We ran rev-vdW-DF2 with spin-orbit coupling on a 4-layer stack of BN in Ab Bc Cb Bc stacking (sites lettered from the bottom, anions in capitals) (remark: not checked against measurements) and found that its mean electrostatic potential at layer 2's atoms minus layer 1's (from the bottom) is 160.8 mV, its mean electrostatic potential at layer 3's atoms minus layer 2's (from the bottom) is 4.5 mV and its mean electrostatic potential at layer 4's atoms minus layer 3's (from the bottom) is -28.2 mV.
When Pt on Ge's site in GeSi3 (space group P-4m2) (an ordered alloy) is calculated with r2SCAN with HSE06 band edges (remark: this method missed its lab check on levels), the zero phonon line (electron capture at charge +1) is 0.67 eV, the relaxation energy (electron capture at charge +1) is 0.14 eV, the mean phonon energy (electron capture at charge +1) is 32 meV, the lower bound on the Huang Rhys factor (electron capture at charge +1) is 4.3, the classical barrier to nonradiative capture (electron capture at charge +1) is 0.52 eV and the emission width at 300 K (electron capture at charge +1) is 0.21 eV.
We ran rev-vdW-DF2 on the band of the symmetric Si-H stretch of SiH3 bonded to Si (one mode per cell) at the reacting site before the step SiH3* → SiH* + H2(g) (at two bonded surface atoms (Si-SiH3 and Si-H)) on Si(110) covered with hydrogen except at the reacting site (1.3 nm² cell) and found that its harmonic wavenumber is 2120 cm-1.
When HF adsorbed on amorphous Si3N4 (F: 4.3 nm⁻², NH: 4.3 nm⁻²) (coverage 0.86 per nm², intact) is calculated with RPA+rSE@PBEsol//r2SCAN+rVV10 (remark: not checked against measurements; one small patch, and a learned potential made the glass; the surface is metastable, as it has a lower form), the adsorption energy (negative if bound) is -0.56 eV.
We ran r2SCAN+rVV10 on SiMe3(NHSiMe3) adsorbed on 4H-SiC(0001), with one OH on each top Si atom (coverage 0.56 per nm², intact) (remark: not checked against measurements; an idealized termination) and found that its adsorption energy (negative if bound) is -0.57 eV.
We ran transition-state theory on r2SCAN+rVV10 on the reaction SiMe2(NMe2)2 → C6H17N2Si* + H* (by C-H scission; SiMe2(NMe2)2 = bis(dimethylamino)dimethylsilane) on bare Cu(111) surface (0.88 nm² cell, gas at 10 Pa) (remark: this method missed its lab check on sticking probabilities) and found that its Arrhenius activation energy of the reaction from the adsorbed state (250 °C) is 0.96 eV, its log10 of the prefactor of the reaction from the adsorbed state in s⁻¹ (250 °C) is 14.9, its log10 of the rate constant of the reaction from the adsorbed state in s⁻¹ (250 °C) is 5.6, its log10 of the reverse rate constant in s⁻¹ (250 °C) is 9.9 and its log10 of the reaction probability per collision (250 °C) is -3.8.
When Sn on Ga's site with added H near the interface of amorphous HfO2 on amorphous InGaZnO4 (6.2 Å into the amorphous InGaZnO4 from interface 1) is calculated with HISS (remark: one site in one model; not checked against measurements), the binding energy (positive if bound) relative to a free H atom (charge +1 before and after) is 1.46 eV, the binding energy (positive if bound) relative to a free H atom (Fermi level at the VBM of amorphous InGaZnO4) is 5.88 eV, the binding energy (positive if bound) relative to a free H atom (Fermi level at mid-gap of amorphous InGaZnO4) is 4.10 eV and the binding energy (positive if bound) relative to a free H atom (Fermi level at the CBM of amorphous InGaZnO4) is 2.33 eV.
We ran HSE06 hybrid DFT on polar orthorhombic (Pca21) HfO2 with La on 3.12% of the cation sites and Ta on 3.12% of the cation sites (stress-free, one quasi-random Hf30LaTaO64 cell) (remark: not checked against measurements) and found that its calculated band gap (counting any defect levels) is 5.38 eV.